Within PBEsol, TiRhZn (C2/c) is found to have an electronic density of states near the Fermi level (within about 0.2 eV) of 0.625 states/eV per atom, a polycrystalline shear modulus in the Voigt-Reuss-Hill approximation of 59.14 GPa, an E_Hill of 159.1 GPa, a Hill-averaged Poisson ratio of 0.345, a polycrystalline P-wave velocity of 5.436 km s⁻¹ and a transverse elastic wave velocity in the polycrystal of 2.643 km s⁻¹.